Computed values

Formula  Symmetry  System  Theory  Remark  Result  expt.
Cu2HgSiS4  I-42m  -  PET-OMAD-S (machine-learned potential)  -  formation energy -0.45 eV per atom  -
CsErCdTe3  Cmcm  +1.5% uniaxial deformation along [001], cell otherwise fixed  hybrid DFT (HSE06)  doubtful  computed band gap 2.08 eV  -
RbCoGaF6  P312  -  hybrid DFT (HSE06)  -  largest spin moment on one atom 2.771 μB  -
TiPt3Li2  Cmmm  keeping the TiPt3Au2 lattice  BEEF-vdW  -  density of states within about 0.2 eV of the Fermi level 0.496 states/eV per atom  -
C14H14B2N2O12Pt  P-1  at 1.5 GPa  DFT (LDA)  -  computed smallest direct gap 1.177 eV  -
Sc3FeN  Pm-3m  -  DFT (PBEsol)  -  density of states within about 0.2 eV of the Fermi level 0.977 states/eV per atom; spin polarisation near the Fermi level -25.60 %; shear modulus (Hill average) 64.84 GPa; Young's modulus (Hill average) 162.8 GPa; elastic constant C11 190.9 GPa; elastic constant C12 70.87 GPa  -
LiZrIrSi  F-43m  -  DFT (PBEsol)  without LO-TO splitting  highest zone-center phonon frequency 420 cm⁻¹  -
Nb4Ru2CoCu  Amm2  -  DFT (r2SCAN)  -  computed band gap 0.00 eV  -
FeRu4In5  P4/mmm  P = 10 GPa  PBEsol+DMFT  -  largest lasting moment of a d shell in the paramagnet 1.829 μB; largest instantaneous moment of a d shell 2.300 μB; mass enhancement of the quasiparticles 2.455  -
Sn2TeS6  P-31m  -  M08-HX  -  computed band gap 3.37 eV  -
CoIn2Si2  C2/m  -  MACE-MPA-0 (machine-learned potential)  without LO-TO splitting  highest zone-center phonon frequency 319 cm⁻¹  -
ZrMnIrGe  F-43m  -  DFT (PBEsol)  -  formation energy -0.43 eV per atom  -
delta-WN  P-6m2  -  DFT (r2SCAN)  -  density of states within about 0.2 eV of the Fermi level 0.506 states/eV per atom; mean Fermi velocity 7.217 10⁵ m/s; shear modulus (Hill average) 180.2 GPa; Young's modulus (Hill average) 470.0 GPa; energy relative to the Pnma structure 103.1 meV/atom; Poisson's ratio (Hill average) 0.304  WN (phase not stated): Young's modulus = 390 GPa (single crystal)
BaB2O3F2  P31m  -  r2SCAN+rVV10  -  formation energy -3.27 eV per atom  -
Ca3AlN3  Cmcm  -  DFT (r2SCAN)  -  hole mass (harmonic mean over directions) 0.970 m_e  -
Pt3CuNiAl3  I4mm  -  DFT (r2SCAN)  -  lattice constant a 5.554 Å; lattice constant c 14.51 Å; density 11.70 g/cm³; mean distance to the nearest neighbour 2.515 Å; shortest distance from Ni to its first shell of neighbours 2.512 Å; longest distance from Ni to its first shell of neighbours 2.824 Å  -